Compound & Case & Method & Remark & Result \\
\hline
bare amorphous InGaZnO4 & surface Zn atom (bonded to 3 O, and to C and Zn of the adsorbate; 1.4 Å below the adsorbate-free surface's top heavy atom) beside intact adsorbed ZnEt2, coverage 0.86 per nm² & r2SCAN+rVV10 & one small patch, and a learned potential made the glass; at best metastable, as a reacted form is lower & shortest bond length Zn-O 1.92 Å; longest bond length Zn-O 2.11 Å; bond length Zn-C (to the adsorbate) 2.14 Å; bond length Zn-Zn (to the adsorbate) 2.61 Å \\
isolated system of one neutral beryllium atom and one neutral indium atom & lowest electronic state found, classical scattering, repulsive part of the potential, vs. center-of-mass energy & scalar-relativistic MP2 & not checked against measurements & momentum-transfer cross section (at 100 eV) 2.41 Å²; momentum-transfer cross section (at 300 eV) 1.33 Å²; momentum-transfer cross section (at 1000 eV) 0.579 Å²; momentum-transfer cross section (at 3000 eV) 0.241 Å² \\
alpha-quartz SiO2 & substitutional hafnium impurity at the silicon site adjacent to an oxygen vacancy, charge +1, spin 1/2, about C1 symmetry, nucleus: O with 2 Si at 1.58 to 1.64 Å, 1.58 Å from the atom with the most spin & PBEsol on HSE06 geometries & this charge is never the stable one & isotropic ¹⁷O hyperfine coupling a -32.2 MHz; axial ¹⁷O hyperfine coupling b (A∥ = a + 2b) -11.8 MHz; quadrupole coupling eQVzz/h of ¹⁷O -5.02 MHz; net spin on the atom (in its Voronoi cell) 0.076 electrons \\
isolated system of one neutral boron atom and one neutral arsenic atom & spin treatment: unrestricted, state: lowest found & scalar-relativistic r2SCAN & - & net number of unpaired spins (0.125 Å apart) 0.00; net number of unpaired spins (0.15 Å apart) 0.00; net number of unpaired spins (0.2 Å apart) 0.00; net number of unpaired spins (0.25 Å apart) 0.00; net number of unpaired spins (0.3 Å apart) 0.00; net number of unpaired spins (0.35 Å apart) 0.00 \\